r²SCAN+rVV10 gives Li2TiTeO6 [#146] a volume of 9.8 Å³/atom.
DFT (r2SCAN) gives LuNiGe2 [Cmcm] a density of 9.30 g/cm³, an energy above competing phases of 27 meV/atom, a cohesive energy of 4.82 eV/atom and a states at Fermi level of 0.35 per eV per atom.
DFT (r2SCAN) predicts that ordered Ba0.5Sr0.5O [#166] has a hole mass in the heaviest direction of 2.019 mₑ and a holes' distance to the next band at their edge of 0.03 eV.
DFT (r2SCAN) predicts that ordered Zr0.5Ti0.5O2 [#141] has a volume of 12.3 Å³/atom.
DFT (r2SCAN) predicts that Cs4Na3Ac7O14 [#160] has an energy of formation of -2.73 eV/atom.
r²SCAN+rVV10 predicts that TiTa6W [#200] has a net moment of 0.00 μB/atom.
DD-r²SCANH with spin-orbit coupling predicts that RaZn2P2 [#164] has an excess of the least direct gap over the band gap by DD-r2SCANH of 0.19 eV.
hybrid DFT (HSE06) gives Ca2ScAsO6 [#148] a calculated band gap of 5.59 eV.
DFT (r2SCAN) predicts that sodium orthoniobate [#217] has a calculated band gap of 4.64 eV.
hybrid DFT (HSE06) gives Ge(NH3)Br2 [Cm] a calculated least direct gap of 3.91 eV.
r²SCAN, with a whole hole gives strontium copper oxychloride [#139] (element: O, hole: whole) a first inflection of the O K edge with a whole hole of 528.8 eV, a first peak of the O K edge with a whole hole of 529.3 eV, a cross-section at the first peak of the O K edge with a whole hole of 0.350 Mb and a tallest peak of the O K edge with a whole hole of 533.9 eV.
hybrid DFT (HSE06) predicts that YNb3S6 [R32] has a calculated band gap of 1.02 eV.
DFT (r2SCAN) gives KTiF5 [#12] a volume of 14.9 Å³/atom.
DFT (r2SCAN) gives Ga2GeS [#122] an energy of formation of -0.38 eV/atom.
DFT (PBEsol) predicts that Ba2Nb2O7 [#46] (remark: without LO-TO splitting) has a top optical phonon of 822 cm-1.
DFT (r2SCAN) predicts that Ca2RuH4 [#139] has a density of 3.47 g/cm³, an energy above competing phases of 46 meV/atom, a cohesive energy of 3.39 eV/atom and a states at Fermi level of 0.02 per eV per atom.